Calculations on Li12Cl9IBr2 (space group C2/m) with PBE+D3(BJ) yield an enthalpy of mixing ΔH_mix from the R3̄m end members Li₄Cl₃Br and Li₄Cl₃I of 1.481 meV/atom.
With HSE03, we obtain for Li₁₂Cl₉I₂Br (space group #12) (remark: doubtful: it includes the strain energy of another functional's geometry) an enthalpy of mixing ΔH_mix from the R3̄m end members Li₄Cl₃Br and Li₄Cl₃I of 0.986 meV/atom.